Calculated properties

Calculations on tetragonal YTaGe(100) (P4/nmm, No. 129) (6.0-Å-thick slab) with r2SCAN yield a DOS within ~0.2 eV of EF of 1.124 states/eV per atom.